{"compound": "LaCoGe", "space_group": "P4/nmm, No. 129", "method": "r2SCAN", "C11 [GPa]": 134, "C12 [GPa]": 20.1, "C13 [GPa]": 40.7, "C33 [GPa]": 91.2, "C44 [GPa]": 21.3, "C66 [GPa]": 62.1}
{"compound": "BaCa₂Ga₂", "space_group": "C2/m, No. 12", "method": "r2SCAN", "C46 [GPa]": -3.1}
{"compound": "MnPt₅", "space_group": "Cmmm, No. 65", "method": "r2SCAN", "C44 [GPa]": 110, "C55 [GPa]": 120, "C66 [GPa]": 101}
{"compound": "BaSrPdGa", "space_group": "R3m", "method": "r²SCAN+rVV10", "C11 [GPa]": 38.9, "C12 [GPa]": 32.8, "C13 [GPa]": 10.0, "C33 [GPa]": 20.1, "C44 [GPa]": 3.8, "C14 [GPa]": 1.9}
{"compound": "RbTeS₃", "space_group": "P1̄, No. 2", "method": "r²SCAN+rVV10", "C11 [GPa]": 34.3, "C12 [GPa]": 6.0, "C13 [GPa]": 10.9, "C22 [GPa]": 16.2, "C23 [GPa]": 11.2, "C33 [GPa]": 47.1}
{"compound": "Sc₃Hf", "space_group": "Pmm2, No. 25", "method": "r2SCAN", "C11 [GPa]": 128, "C12 [GPa]": 34.4, "C13 [GPa]": 45.9, "C22 [GPa]": 121, "C23 [GPa]": 36.6, "C33 [GPa]": 123}
{"compound": "BeCdSi₂P₄", "space_group": "I4̄, No. 82", "method": "r2SCAN", "C11 [GPa]": 142, "C12 [GPa]": 60.2, "C13 [GPa]": 65.4, "C33 [GPa]": 144, "C44 [GPa]": 70.7, "C66 [GPa]": 68.7}
{"compound": "Ca3CuAg", "space_group": "P21/m", "method": "r2SCAN", "C44 [GPa]": 20.0, "C55 [GPa]": 14.7, "C66 [GPa]": 19.9, "C15 [GPa]": -1.8, "C25 [GPa]": 4.3, "C35 [GPa]": -5.5}
{"compound": "LaMg4Pd2", "space_group": "P42/mnm", "method": "r2SCAN", "C11 [GPa]": 89.0, "C12 [GPa]": 46.0, "C13 [GPa]": 51.5, "C33 [GPa]": 85.4, "C44 [GPa]": 32.5, "C66 [GPa]": 24.7}
{"compound": "Ba₂In₂Sn₂P", "space_group": "C2/m, No. 12", "method": "r2SCAN", "C46 [GPa]": 3.4}
{"compound": "Ca₈GaGe₂", "space_group": "C2/m, No. 12", "method": "r2SCAN", "C44 [GPa]": 25.3, "C55 [GPa]": 13.6, "C66 [GPa]": 27.3, "C15 [GPa]": -5.1, "C25 [GPa]": -3.9, "C35 [GPa]": -0.8}
{"compound": "Ti₄NbFe₅", "space_group": "P4/mmm, No. 123", "method": "r2SCAN", "C11 [GPa]": 363, "C12 [GPa]": 89.9, "C13 [GPa]": 109, "C33 [GPa]": 331, "C44 [GPa]": 75.5, "C66 [GPa]": 77.7}